Simulation summary

Task: estimate the LAK on r²SCAN geometries result for an H on metal at an O vacancy holding one H (charge -1; with two electrons trapped on metals) in amorphous In-Ga oxide (In:Ga = 1:1) (remark: such values missed their lab check, which had only other elements; a learned potential made the glass; some sites may ionize in a larger cell; some sites aren't minima in HSE06; some sites include a lasting rearrangement of the glass; most sites are probably less stable than at charge +1).
Answer: size of the quadrupole coupling C_Q of ²H (mean over the 7 sites where it's bonded to 2 In) 0.056 MHz and size of the quadrupole coupling C_Q of ²H (mean over the 15 sites where it's bonded to 1 In and 1 Ga) 0.077 MHz

Task: estimate the DFT-r2SCAN result for an H on metal at an O vacancy holding two H (charge 0) in amorphous oxide of In and Zn in the atomic ratio 5:1 (remark: such values missed their lab check, which had only other elements; a learned potential made the glass; some sites aren't minima in HSE06; some sites include a lasting rearrangement of the glass).
Answer: size of the quadrupole coupling C_Q of ²H (mean over the 5 sites where it's bonded to 1 In and 1 Zn) 0.046 MHz